Calculated properties

| Compound | Space group | Case | Method | Result |
|---|---|---|---|---|
| As4Te3S3 | Cm | - | r2SCAN+D3(BJ) | average volume per atom 25.3 A^3/atom |
| rhombohedral AlIn$_{4}$Sb$_{3}$As$_{2}$ | R3m | - | PBEsol | average volume per atom 30.9 A^3/atom |
| orthorhombic Ti$_{3}$VN$_{4}$ | Cmmm | (001) biaxial strain, ε = -2.25% | r2SCAN | lattice parameter a 5.803 angstrom; unit cell dimension b 8.226 angstrom; lattice parameter c 3.022 angstrom; ρ$_{calc}$ 5.769 g cm⁻³; average nearest-neighbour interatomic distance 2.056 angstrom; d$_{min}$(Ti–first shell) 2.057 angstrom |
| trigonal MoTi$_{2}$S$_{4}$Se$_{2}$ | P-3m1 | in the unit cell of MoSn$_{2}$S$_{4}$Se$_{2}$ | HSE06 | calculated bandgap energy 0.00 eV |
| orthorhombic Cs$_{2}$Rh$_{2}$NiS$_{4}$ | Cmme | (001) biaxial strain, ε = -1.6% | PBEsol | average volume per atom 23.7 A^3/atom |
| orthorhombic NaBa$_{2}$Sr$_{2}$B$_{3}$N$_{6}$ | Fmmm | - | revTPSS | hole effective mass (harmonic mean over directions) 0.781 m_0 |
| tetragonal CrV$_{3}$ | P4/nmm | - | AM05 | average volume per atom 12.5 A^3/atom |
| high-pressure clinoenstatite (magnesium metasilicate) | - | (100) biaxial strain, ε = +1% | revTPSS | median energy of optical excitations 12.57 eV |
| ε-tungsten hemicarbide | - | - | LDA | average DOS within approximately ±0.2 eV of the Fermi level 0.543 states/eV per atom |
| ReHf2S3Se3 | Cm | +1% biaxial strain in the (001) plane, other dimensions held | r2SCAN+D3(BJ)-ATM | average DOS within approximately ±0.2 eV of the Fermi level 0.165 states/eV per atom |
| tetragonal Ta$_{4}$Os$_{2}$NiPdSn$_{4}$ | I-4 | (001) biaxial strain, ε = -1.5% | PBEsol | strain-induced change in total energy 7.448 meV per atom; mean biaxial stress (tension positive) -4.214 GPa |
| BaAgCuPb2 | P4/nmm | - | r2SCAN | calculated bandgap energy 0.00 eV |